TiSiO4 (P2), aluminum dopant on a silicon site (site 2 of 2), sublattice concentration 1/6 | DFT (PBEsol) | calculated largest energy gap near the Fermi level: 3.803 eV | calculated occupied-unoccupied gap: 0.000 eV
LaCuNCl (R3m) | PW91 | heat of formation: -1.2 eV/atom
calcium indium arsenide Ca3In2As4 (Pnnm), neutral calcium vacancy defect (10-fold site), 36-atom host supercell | DFT (PBEsol) (remark: doubtful) | net spin magnetization integrated over the cell: 0.339 Bohr magnetons | maximum spin magnetic moment on a single atom: 0.022 Bohr magnetons
ordered In0.375Ga0.625P0.75As0.125Sb0.125 (Cm) | MACE-MPA-0 (machine-learned potential) | incompressibility: 67 GPa